BaNiCu2 (R3m); r²SCAN; lattice parameter a 4.196 Å; lattice parameter c 16.14 Å
tetragonal Ba2O5Sc2 (P4/mmm), Ti atom occupying a Sc lattice site (Ti(Sc)), substituted fraction x = 1/8; r²SCAN; lattice parameter a 4.127 Å; lattice parameter c 8.231 Å; average nearest-neighbor distance at the 5-coordinate dopant site 1.946 Å; volumetric strain based on volume per atom -1.191 %